Simulation summary

Ta4Re3Ir in Pmmm, No. 47 / TPSS / density of states within about 0.4 eV of the Fermi level: 0.617 states/eV per atom
Y2TeS in P63/mmc, No. 194, N replacing S, on 1 of 8 sublattice sites / MS-B86bl / density of states within about 0.4 eV of the Fermi level: 0.299 states/eV per atom
Ir2Ga9 in Pc, Zn substituting for Ga (site 4 of 9), 1 in 36 / HSE03 / density of states within about 0.4 eV of the Fermi level: 0.185 states/eV per atom
La2Ru3CoGa4 in P-4m2, No. 115, neutral La self-interstitial, 30 atoms/cell / r2SCAN+rVV10 / density of states within about 0.4 eV of the Fermi level: 0.553 states/eV per atom / spin polarisation near the Fermi level: -8.51 % / net spin moment of the cell: 3.315 μB / largest spin moment on one atom: 1.586 μB
Y3Au2Ga in P4/mmm, No. 123 / HSE12+SOC / density of states within about 0.4 eV of the Fermi level: 0.393 states/eV per atom
Ba4Mg2RhCu in P-6m2, No. 187, neutral Rh antisite on the Mg site (next to 3 Rh), 32 atoms/cell / DFT-PBEsol / density of states within about 0.4 eV of the Fermi level: 0.896 states/eV per atom
NbRhCu4 in F-43m, No. 216 / vdW-DF2 / density of states within about 0.4 eV of the Fermi level: 0.389 states/eV per atom
tungsten diphosphide in C2/m, No. 12 / DFT-PBEsol / density of states within about 0.4 eV of the Fermi level: 0.304 states/eV per atom
SrLa5Au6 in C2/m, No. 12, Ga replacing Au (next to 6 Au, 6 La and 2 Sr), on 1 of 18 sublattice sites / DFT-r2SCAN / density of states within about 0.4 eV of the Fermi level: 0.728 states/eV per atom
TiMo3Se3Te5 in P1, No. 1, neutral Te vacancy defect (site 1 of 5), 24 atoms/cell / DFT (LDA) / density of states within about 0.4 eV of the Fermi level: 0.555 states/eV per atom
MgRhIn2 in Cmcm, neutral In vacancy, 24-atom cell / DFT-HSE06 / density of states within about 0.4 eV of the Fermi level: 0.312 states/eV per atom
Fe3Al2Ge in P63/mmc, Cu substituting for Fe, 1 in 18 / DFT-r2SCAN / density of states within about 0.4 eV of the Fermi level: 0.475 states/eV per atom / spin polarisation near the Fermi level: -16.86 % / net spin moment of the cell: 32.02 μB / largest spin moment on one atom: 2.186 μB